When a defect pair of P on a lattice site and P on a lattice site in diamond-cubic Ge (in its lowest form at each charge) is calculated with DFT-HSE06 (remark: the pair may not be bound), the change in formation energy at a hydrostatic volume change of -1.5% (charge +1, Fermi level at the valence band top) is -30 meV, the change in formation energy at a hydrostatic volume change of +1.5% (charge +1, Fermi level at the valence band top) is 27 meV, the change in formation energy at -2% biaxial strain in the (001) plane in the most favourable orientation (charge +1, Fermi level at the valence band top) is 24 meV, the change in formation energy at +2% biaxial strain in the (001) plane in the most favourable orientation (charge +1, Fermi level at the valence band top) is 205 meV, the change in formation energy at -1% strain under uniaxial stress along [110] in the most favourable orientation (charge +1, Fermi level at the valence band top) is 18 meV and the change in formation energy at +1% strain under uniaxial stress along [110] in the most favourable orientation (charge +1, Fermi level at the valence band top) is 14 meV. We ran r2SCAN+rVV10//rev-vdW-DF2 on the surface reaction CH$_3$CH$_2$C_ads → CH$_3$CHC_ads + H_ads on single-crystal Ru(10$\bar{1}$1) (remark: the same calculation in rev-vdW-DF2 missed its lab check) and found that its activation barrier from the adsorbed reactant is 0.52 eV.